Computed values

formula & case & functional & remark & result \\
\hline
surface reaction RuO(chd)(ads) → RuO(ads) + chd(ads) on Ru(10-11) & chd: 1,3-cyclohexadiene & RPBE//rev-vdW-DF2 & the path may rise further; only an estimate, as no saddle converged & transition-state energy relative to the adsorbed reactant 0.75 eV \\
reaction MoCp(CO)2(NO)* → Mo(CO)2(NO)* + (Cp)* on Mo(321) & - & rev-vdW-DF2 & this method missed its lab check; it probably has a faster way to split; only an estimate, as no saddle converged; further bonds break past the saddle & transition-state energy relative to the adsorbed reactant 1.34 eV; transition-state level on the energy profile, with the gas-phase reactant as zero -4.97 eV \\